We ran TM on ordered In0.5GaAl0.5NP in P1 (remark: doubtful: it includes the strain energy of another functional's geometry) and found that its mixing enthalpy with respect to Cm In3AlN2P2 and Cm Ga3AlN2P2 is 40.40 meV/atom.